{"formula": "ZnCdMg2Te4", "sg": "P3m1", "case": "antimony-on-cadmium substitution, sublattice concentration 1/4", "xc": "GGA-PBEsol", "ΔE_sub [eV]": 2.24}
{"formula": "HfZrC", "sg": "Pmn21", "case": "Ti substituting for Hf, 1 in 8", "xc": "GGA-PBE", "remark": "doubtful: it includes the strain energy of another functional's geometry", "ΔE_sub [eV]": 0.17}
{"formula": "ordered Ge0.25Si0.75O2", "sg": "Cmmm", "case": "nitrogen-on-oxygen substitution (site 3 of 3), sublattice concentration 1/32", "xc": "SevenNet-0 (machine-learned potential)", "ΔE_sub [eV]": 4.80}
{"formula": "AlInSc2O6", "sg": "R3", "case": "silicon-on-aluminum substitution, sublattice concentration 1/4", "xc": "r²SCAN", "ΔE_sub [eV]": 3.51}
{"formula": "Fe3Co2Ni", "sg": "P4/mmm", "case": "Au substituting for Ni, 1 in 4", "xc": "GGA-PBE", "remark": "doubtful", "ΔE_sub [eV]": 0.56}
{"formula": "PtSn2S6", "sg": "P-3m1", "case": "arsenic-on-sulfur substitution (site 1 of 3), sublattice concentration 1/24", "xc": "PBE+D3(BJ)", "ΔE_sub [eV]": 0.86}
{"formula": "Ir3Te4Se4", "sg": "P-1", "case": "bromine-on-selenium substitution (3-fold site), sublattice concentration 1/12", "xc": "r²SCAN", "remark": "doubtful: it includes the strain energy of another functional's geometry", "ΔE_sub [eV]": 0.30}
{"formula": "ordered AlSb0.75As0.25", "sg": "P-43m", "case": "tellurium-on-antimony substitution, sublattice concentration 1/12", "xc": "PET-OMAD-S (machine-learned potential)", "ΔE_sub [eV]": -0.41}
{"formula": "Al2NbTi3C2", "sg": "P3m1", "case": "sulfur-on-carbon substitution (next to 3 Nb and 3 Ti), sublattice concentration 1/8", "xc": "LDA", "remark": "doubtful: it includes the strain energy of another functional's geometry", "ΔE_sub [eV]": 0.06}
{"formula": "Ge2Si", "sg": "C2/m", "case": "aluminum-on-germanium substitution (next to 3 Ge and 1 Si), +0.5% equibiaxial strain in (001) ∥ cubic {311}, replacing 1 in every 24", "xc": "GGA-PBEsol", "ΔE_sub [eV]": 0.37}
{"formula": "CdZnSeTe", "sg": "R3m", "case": "Bi substituting for Zn, 1 in 7", "xc": "PET-OMat-S+D3(BJ) (machine-learned potential)", "ΔE_sub [eV]": 1.15}
{"formula": "NbTl3Se4", "sg": "I-43m", "case": "tantalum-on-niobium substitution, sublattice concentration 1/4", "xc": "GGA-PBE", "ΔE_sub [eV]": -0.01}